DFT results

| formula | space group | system | method | remark | ¹³C hyperfine tensor eigenvalue with the smallest absolute value [MHz] | intermediate-magnitude principal value of the ¹³C hyperfine tensor [MHz] | largest-magnitude principal value of the ¹³C hyperfine tensor [MHz] | core-polarization correction to the ¹³C Fermi-contact hyperfine coupling [MHz] |
|---|---|---|---|---|---|---|---|---|
| 3C-carborundum | F-43m, #216 | carbon-site boron next to silicon-site boron, 3C polytype, charge +1, spin 1/2, about Cs symmetry, nucleus: C with 4 Si at 1.88 to 1.90 Å, 3.09 Å from the atom with the most spin, mean of 2 alike | hybrid DFT (HSE06) | probably depends on the cell's size | 1.09 | 1.20 | 25.9 | -9.28 |
| carbon | Fd-3m, #227 | substitutional nickel, charge 0, spin 1, about C3v symmetry, nucleus: C with 4 C at 1.53 to 1.55 Å, 3.85 Å from the atom with the most spin, mean of 3 alike | hybrid DFT (HSE06) | - | 6.49 | 6.60 | 10.1 | -1.01 |